DFT results

formula  symmetry  functional  B0 [GPa]
Ga₅P₂As₂Sb  I4̄m2  GFN1-xTB (tight binding)  61